DFT results

PrGa4 (Imma) by Meep, on r2SCAN → wire-grid polarisation extinction ratio for 193 nm light 10.4 dB, WGP transmission T (λ = 193 nm) 30 %
AgCuHgSiS4 (I-4), temperature: 300, mass of: Hg, mass: 112.4 by Boltzmann equation in r2SCAN+rVV10, with Hg's mass set to 112.4 → wave-like tunneling fraction of the lattice thermal conductivity at 300 K from the Boltzmann transport equation in r2SCAN with the mass of one element altered 19.16 %, four-phonon scattering fraction for heat-carrying modes at 300 K from the Boltzmann transport equation with r2SCAN and an altered atomic mass for one element 29.3 %, mean free path Λ50 at which the normalized cumulative κ_lat reaches 0.5 (r²SCAN BTE, one element's mass modified, T = 300 K) 12.8 nm, r2SCAN phonon thermal conductivity in the a direction at 300 K from Boltzmann transport theory with one element's mass artificially altered 0.93 W/(m K), κL along b at 300 K (r2SCAN, phonon BTE, modified mass for one element) 0.93 W/(m K), r²SCAN Boltzmann transport lattice thermal conductivity κ_lat along c at 300 K with an artificial mass for one element 0.53 W/(m K)
orthorhombic Hf2O (Pnnm, #58), (1 1 1) surface by DFT (r2SCAN) → work function Φ 3.8 eV
tetragonal Mg2ZrCu (I4/mmm, #139) by DFT (r2SCAN) → E_f -0.1 eV per atom